| Formula | Symmetry | Case | Method | Result | experimental value |
|---|---|---|---|---|---|
| ZrNBr | - | ultrathin sheet | DFT-LDA | ionization potential 6.62 eV | - |
| Ti2SnO | Cmmm | - | DFT (PBE) | D(E) averaged from about 0.2 eV below to about 0.2 eV above EF 0.388 states/eV per atom; average Fermi velocity 3.797 10⁵ m/s | - |
| RuCoNi2 | C2/m | on the lattice of FeCoNi2 | LAK | D(E) averaged from about 0.2 eV below to about 0.2 eV above EF 1.269 states/eV per atom; average Fermi velocity 2.698 10⁵ m/s | - |
| Gd3CoAu | #12 | - | PBE+U | highest spin moment of any atom 7.090 Bohr magnetons | - |
| ordered Ni2Ge0.5Si0.5 | #187 | under an applied pressure of 3 GPa | DFT (PBE) | lattice parameter a 3.952 Å; cell length c 5.016 Å; mass per unit volume 8.210 g/cc; ⟨dNN⟩ 2.342 Å; minimum first-shell distance around Ge 2.282 Å; maximum distance from Ge to its first-shell neighbors 2.615 Å | - |
| SrZnO2 | #62 | - | DFT (PBEsol) | formation energy from the elements -2.18 eV/atom | - |
| SrTiO3 | P4mm | - | DFT-LDA | computed bandgap energy 1.80 eV | SrTiO3 (Pm-3m): band gap = 3.2 eV (bulk) |
| epsilon-FeSi | - | (111)-plane biaxial strain: +2% | TPSS | E_strain 13.42 meV atom⁻¹; mean in-plane stress σ∥ (positive = tensile) 9.775 GPa | - |